Calculated properties

[HSE06 ΔSCF on r2SCAN geometries] sphalerite zinc monoselenide, Se-site vacancy (VSe), charge 0, atom: Zn with 3 Se at 2.38 Å, 3.0 Å from the defect (remark: such values missed their lab check, which had only other elements): change in zinc 2p binding energy from its perfect-crystal value = 0.59 eV
[r2SCAN ΔSCF] amorphous oxide of In and Zn in the atomic ratio 1:1, Zn atom (with a share of the trapped electrons; neighbours O at 1.97, 1.97 and 2.03 Å; nearest metal Zn at 2.77 Å; 1.75 Å from the defect) at an O vacancy with one H 2.3 Å away (charge -1; as H on metal; the missing O was bonded to 1 In and 3 Zn; the metals nearest to the vacant site are In at 1.5 Å, Zn at 1.7 Å, Zn at 1.9 Å, Zn at 2.4 Å and Zn at 3.4 Å) (remark: not checked against measurements; a learned potential made the glass; it may ionize in a larger cell; metals trap two of the electrons, and in HSE06 such forms are almost never as stable as charge +1; without the cell's charged background, about 0.2 eV higher per unit of positive charge): zinc 2p core-level binding energy minus its mean value in the film without defects = -0.08 eV